When antipolar Hf0.5Zr0.5O2 (orthorhombic, Pbca, No. 61) with cation-site occupancies of 12.5% La and 6.25% Ge and a compensating O-site vacancy fraction of 3.12% (fully relaxed, single Hf13Zr13La4Ge2O62 SQS) is calculated with r2SCAN+rVV10, the effective coordination number of La is 7.2, the mean bond length of La is 2.438 Å, the effective coordination number of Hf is 6.5, the mean bond length of Hf is 2.127 Å, the effective coordination number of Zr is 6.4 and the mean bond length of Zr is 2.139 Å.
We ran PBEsol ΔSCF on r2SCAN+rVV10 geometries on a C atom (bonded to 3 H and C) of intact adsorbed HexSH on bare W(110) (coverage 0.88 per nm²) (remark: its lab check passed, but had no case like this; at best metastable, as a reacted form is lower) and found that its core-level C 1s binding energy (from the Fermi level, calibrated to one measured line) is 284.42 eV.
We ran RPBE on a near-interface As dangling bond backed by Al, Ga and In (one each) in an Al2O3 on As-terminated In0.5Ga0.5As(001) stack (1.1 Å into the In0.5Ga0.5As from interface 1, the upper As-terminated (001) face of In0.5Ga0.5As against Al2O3, total charge 0, reaction: among the atoms of As• + H2O, a step that breaks O-H and forms As-H) (remark: one path at one site in one model; a more direct path may be much lower; may include a change elsewhere in the stack; not checked against measurements) and found that its energy of the transition state relative to the neutral dangling bond alone and H2O in the gas is 0.62 eV.
When a single-atom Ge adsorbate on free-standing puckered GeSe monolayer is calculated with r2SCAN+rVV10 + SOC (remark: an unsure charge correction; such values missed their lab check), the transition level above valence band (-1/-2) is 1.75 eV, the transition level below conduction band (-1/-2) is -0.19 eV and the transition level relative to the vacuum level (-1/-2) is -3.22 eV.
When the elementary step NH3* + Cl* ⟶ NH2* + HCl* on Cl-precovered Rh(111) at 4.0 Cl per nm² (lateral cell area: 1.01 nm²) is calculated with optB88-vdW//rev-vdW-DF2 (remark: not checked against measurements; an adsorbed state may be short-lived), the reaction energy (each species adsorbed separately) is 1.46 eV.
When the gas-phase dissociation InMe(NH3) → InMe + NH3 is calculated with CCSD(T)//ωB97X-D3(BJ) (remark: not checked against measurements), the bond dissociation energy at 0 K is 0.31 eV.
We ran r2SCAN on amorphous TiO2 with one added Ru atom (q = +2, average of the lowest-energy sites of the cells) (remark: this method missed its lab check; a learned potential made the glass) and found that its distance from Ru to its nearest atom is 2.00 Å.
We ran PBE0-D3(BJ)/SMD//B3LYP-D4 with no outer waters and a literature proton hydration energy on the aqueous equilibrium [GeCl(OH)3] + Cl⁻ + H⁺ ⇌ [GeCl2(OH)2(H2O)] (remark: not checked against measurements, and ωB97M-V/SMD's mean absolute error on binding constants is 8.1 log units) and found that its log10 of the equilibrium constant at 25 °C is 1.6.
When an inhibitor layer of acetylacetone (enol) (bound by Hacac + OH* → C5H7O2* + H2O) on hydroxylated m-ZrO2(-111) with 4.5 × 10¹⁴ bridging OH/cm² (slab cell with a surface area of 1.33 nm²) is calculated with ωB97M-V//r2SCAN+rVV10 (remark: r2SCAN+rVV10 missed its lab check on layers' densities and losses), the saturation coverage (until sites run out or further molecules gain over 1.0 eV less than the first) is 3.0 molecules per nm².
When one Na atom on free-standing graphene with a single C vacancy is calculated with r2SCAN+rVV10 (remark: this method missed its lab check), the binding energy (at its deepest site, against the free atom, positive if bound) is 2.19 eV, the energy relative to the free atom (at the transition state for passing through) is 3.44 eV, the energy relative to bulk Na (at its deepest site) is -1.06 eV, the energy relative to bulk Na (at the transition state for passing through) is 4.58 eV, the energy relative to an adatom on the pristine sheet (at its deepest site) is -1.27 eV and the energy relative to an adatom on the pristine sheet (at the transition state for passing through) is 4.37 eV.
We ran rev-vdW-DF2 on outward diffusion of H at the Si-terminated tetragonal MoSi2(112) surface (1.2 H atoms/nm², from its most stable site up to 2.15 Å deep to that on the surface) (remark: not checked against measurements) and found that its overall barrier (without zero-point energy) is 0.47 eV, its zero-point correction to the barrier is -0.03 eV and its rate prefactor (300 °C) is 9.8e+12 s⁻¹.
We ran PBEsol on Ga-doped polar orthorhombic Hf0.5Zr0.5O2 (Pca2₁) with Ga on 12.5% of cation sites and charge-compensating vacancies on 3.12% of O sites (Hf14Zr14Ga4O62 SQS (one configuration), (001) film, in-plane strain -2% biaxial, single domain, long axis labelled 1, polarization axis labelled 3 with its sense taken from the fluorite parent) (remark: not checked against measurements) and found that its piezoelectric constant d33,f of a clamped film (along its normal) is -3.01 pm/V.